First-principles data

According to r²SCAN+rVV10, a free-standing (100) film of 8 cation layers cut from tetragonal (P42/nmc) HfO2 (indexed on a 3.6 × 3.6 × 5.2 Å cell, with 1 × (O replaced by NH) on each face per 37 Å² cell) (remark: not checked against measurements; the film left that phase as it relaxed, and what it became depends on the search) has an excess energy normalised to surface area, averaged over both sides, taking the crystal and free NH3 and H2O at 0 K as zero of 2.159 J/m2 and a total energy referenced to the monoclinic (P21/c) bulk crystal and isolated NH3 and H2O at T = 0 K of 747.1 meV per cation.